Ti3MoSi3Ge (No. 6), +1.5% (001) biaxial strain by DFT-PBE => maximum first-shell bond length around molybdenum 2.810 Å, out-of-plane strain normal to (001) -1.598 %
intermetallic W5Mo2 (No. 12), -2.4% (010) biaxial strain by DFT-PBE => maximum first-shell bond length around molybdenum 2.769 Å, out-of-plane strain normal to (010) 2.142 %
WMo3S8 (Imm2), +3% biaxial strain in the (010) plane by PBE+D3(BJ) => maximum first-shell bond length around molybdenum 2.431 Å, out-of-plane strain normal to (010) -0.955 %
MoWTe4 (molybdenum tungsten telluride) (No. 12), -1.5% uniaxial deformation along [010] by rVV10 => maximum first-shell bond length around molybdenum 2.772 Å
Mo4S5SeTe2 (Cm), -0.75% biaxial strain in the (100) plane by rev-vdW-DF2 => maximum first-shell bond length around molybdenum 2.717 Å, out-of-plane strain normal to (100) 0.428 %
TaNbW2Mo2 (Amm2), -1.6% biaxial strain in the (100) plane by DFT-PBEsol => maximum first-shell bond length around molybdenum 3.216 Å, out-of-plane strain normal to (100) 1.279 %
W3MoSe4Te4 (No. 25) by PBE+D3(BJ) => maximum first-shell bond length around molybdenum 2.713 Å
Mo3ReS8 (molybdenum rhenium sulfide) (No. 25), -1% uniaxial deformation along [100] by PBE+D3(BJ) => maximum first-shell bond length around molybdenum 2.443 Å, average lateral strain 0.216 %
intermetallic WMo6 (No. 69), +0.75% (001) biaxial strain by DFT-PBEsol => maximum first-shell bond length around molybdenum 2.734 Å, out-of-plane strain normal to (001) -0.669 %
W2MoSi6 (tungsten molybdenum silicide) (No. 21), +0.5% (100) biaxial strain by DFT-PBEsol => maximum first-shell bond length around molybdenum 2.685 Å, out-of-plane strain normal to (100) -0.246 %